DFT results

r2SCAN meta-GGA gives AlMg3Rh2Y3 [P-62m, hexagonal] a cell volume per atom of 21.6 Å3/atom. r2SCAN+U predicts that As3Co2NaO10 [P-1, triclinic] has an elastic modulus c24 of 12.1 GPa, an elastic modulus c25 of 15.1 GPa, an elastic modulus c26 of -6.1 GPa, an elastic modulus c34 of 8.2 GPa, an elastic modulus c35 of 19.6 GPa and an elastic modulus c36 of 0.9 GPa. r2SCAN+rVV10 gives CuC4NH3I [P-1, triclinic] a H 1s orbital occupancy per atom of 0.6, a mean energy of the filled hydrogen 1s states measured from the valence band edge of -7.16 eV, an I 5p orbital occupancy per atom of 5.5 and a mean energy of the filled iodine 5p states measured from the valence band edge of -2.88 eV. HSE06 hybrid DFT gives C7H10I2N2OSe [P-1, triclinic] a calculated VBM–CBM gap of 2.94 eV. r2SCAN meta-GGA predicts that Ga3SrZn [I4mm, tetragonal] has a small-sphere absorption in water over the 400–700 nm range of 12 μm²/μm³ and a small-sphere absorption in water over the 700–1350 nm range of 5.4 μm²/μm³. r2SCAN+rVV10 predicts that CaCl2N2 [C2/m, monoclinic] has an E_f of -1.68 eV per atom. r2SCAN meta-GGA predicts that Y3RhGa3Sn2 [P-62m] has a magnitude of C_Q(Ga) of 38.6 MHz, a highest ν_NQR(Ga) of 19.3 MHz, a principal EFG component V_zz at the Sn site of -17.5 ×10²¹ V/m² and a (V_xx − V_yy)/V_zz at the Sn site of 0.00. r2SCAN+rVV10 predicts that C8H8N2O2S4Zn [P-1, triclinic] has a mean Bader charge on nitrogen atoms of -0.71 e, a mean Bader charge on hydrogen atoms of 0.08 e, a mean Bader charge on zinc atoms of 1.11 e, a mean Bader charge on carbon atoms of 0.06 e, a mean Bader charge on oxygen atoms of -0.69 e and a mean Bader charge on sulfur atoms of 0.14 e. r2SCAN meta-GGA gives B2CaO6Ti [R-3, rhombohedral] an elastic modulus c11 of 306 GPa, an elastic modulus c12 of 90.0 GPa, an elastic modulus c13 of 81.1 GPa, an elastic modulus c33 of 147 GPa, an elastic modulus c44 of 48.3 GPa and an elastic modulus c14 of 20.6 GPa. r2SCAN meta-GGA gives Hf3Na2O8Pb [R3m, rhombohedral] an E_f of -2.94 eV per atom. r2SCAN meta-GGA gives Ge2La6N [P2_1/c, monoclinic] a cell volume per atom of 29.8 Å3/atom. r2SCAN+U predicts that O13V6 [C2/m, monoclinic] has an Im ε_inter at ħω = 3 eV of 2.9 and an Im ε_inter at ħω = 5 eV of 7.2. r2SCAN+U+rVV10 shifted to the HSE06 gap predicts that Br3CrFr [C2/m, monoclinic] has a refractive index for 589 nm light polarised at an angle of 38° to the a-axis of 1.87, a refractive index along the b axis at 589 nm of 1.88 and a n at 589 nm along the indicatrix axis 40° from the crystallographic c axis of 1.91. r2SCAN+rVV10 shifted to the HSE06 gap gives C20H14CuN10O14S4 [P-1, triclinic] a zero-frequency electronic refractive index of 1.89, an electronic dielectric constant of 3.59, an optical constant n at 589 nm of 1.99, a birefringence Δn at long wavelengths of 0.278, a birefringence value (Δn) at λ = 589 nm of 0.349 and a direct absorption onset at α = 1 μm⁻¹ of 2.88 eV. r2SCAN meta-GGA predicts that V3Rh3Pt2 [Immm] has a largest sphere-integrated spin magnetic moment of 0.97 μB. r2SCAN shifted to the HSE06 gap predicts that Na2Ga2O3 [C2/m] has a direct absorption onset at α = 1 μm⁻¹ of 3.77 eV, a calculated offset of the absorption onset above the band gap of 0.07 eV, a direct absorption onset at α = 10 μm⁻¹ of 4.43 eV, an α at 589 nm (direct transitions only) of 0.00 per μm and a photovoltaic efficiency limit of a 0.5 μm film from direct optical transitions of 0.3 %. r2SCAN meta-GGA gives L21 GaMnNi2 (remark: elastically unstable) a D_calc of 8.37 g/cm³. Experimentally, it has a density of 8.13 g/cm³ (L21, 293 K, X-ray density from cell 5.827 A, X-ray diffraction). r2SCAN meta-GGA predicts that Mg6Zn5Ga [Cmmm] has an ε′(633 nm) of -26 and an imaginary permittivity ε″ at 633 nm of 7.7. r2SCAN meta-GGA gives NaTl2GaF6 [Fm-3m] a principal EFG component V_zz at the Na site of 0.00 ×10²¹ V/m², a principal EFG component V_zz at the Tl site of 0.00 ×10²¹ V/m², a principal EFG component V_zz at the Ga site of 0.00 ×10²¹ V/m², a principal EFG component V_zz at the F site of 8.05 ×10²¹ V/m² and a (V_xx − V_yy)/V_zz at the F site of 0.00. r2SCAN+rVV10 predicts that B2H11LiN2 [P2_1/c, monoclinic] has a cell volume per atom of 7.5 Å3/atom. r2SCAN meta-GGA gives RuZn5 [Immm, orthorhombic] a reflection dip wavelength λ_dip of 570 nm and a reflectivity at the dip wavelength of 41 %. r2SCAN meta-GGA predicts that La3RuAg2 [P2/m] has a reflectance (λ = 450 nm) of 53 %, a reflectance (λ = 550 nm) of 57 %, a reflectance (λ = 633 nm) of 54 % and a reflectance (λ = 650 nm) of 54 %. r2SCAN+U+rVV10 predicts that Cl6CuRbRh [C2, monoclinic] has a ⟨V_Bader⟩(Rb) of 28.4 Å^3, a ⟨V_Bader⟩(Cu) of 10.5 Å^3, a ⟨V_Bader⟩(Rh) of 13.1 Å^3 and a ⟨V_Bader⟩(Cl) of 28.2 Å^3. r2SCAN meta-GGA gives Ag2Au2In [C2/m] a CIE 1976 lightness of 89, an a* of 0.00, a colour coordinate b* of 5 and a C* value in CIELAB color space of 5. r2SCAN meta-GGA gives FeNi2B [Pnma] an iron site moment of 2.76 μB, a nickel site moment of 0.33 μB and a boron site moment of -0.07 μB. HSE06 hybrid DFT gives Cl2FMn [C2/m, monoclinic] a calculated VBM–CBM gap of 1.31 eV. r2SCAN+rVV10 shifted to the HSE06 gap predicts that Sc4Te9Y2 [P-3c1, trigonal] has a zero-frequency electronic refractive index of 3.12, an electronic dielectric constant of 9.73, an optical constant n at 589 nm of 4.21, a birefringence Δn at long wavelengths of 0.086, a birefringence value (Δn) at λ = 589 nm of 0.210 and a direct absorption onset at α = 1 μm⁻¹ of 1.47 eV. r2SCAN meta-GGA predicts that Rb2CuV2O4(PO4)2 [P21/c] has an E_above_hull of 0.0 meV/atom, a cohesive energy of 5.25 eV per atom and a D_calc of 3.63 g/cm³. r2SCAN meta-GGA gives FKNb4O5 [P4/mmm, tetragonal] an electronic density of states at the Fermi level N(E_F) of 0.18 per eV per atom. HSE06 hybrid DFT gives BiSe3Te [P2_1/m, monoclinic] a calculated SOC-corrected band gap of 0.00 eV. r2SCAN shifted to the HSE06 gap predicts that K2CmF6 [Immm, orthorhombic] has a zero-frequency electronic refractive index of 1.55, an electronic dielectric constant of 2.41, an optical constant n at 589 nm of 1.59, a birefringence Δn at long wavelengths of 0.064, a birefringence value (Δn) at λ = 589 nm of 0.063 and a direct absorption onset at α = 1 μm⁻¹ of 2.82 eV. r2SCAN shifted to the HSE06 gap gives Ra2PuO2(PO4)2 [C2/m] a refractive index at 589 nm nearly parallel to a* of 1.77, a refractive index along the b axis at 589 nm of 1.79 and a n at 589 nm along the indicatrix axis 5° from the crystallographic c axis of 1.85.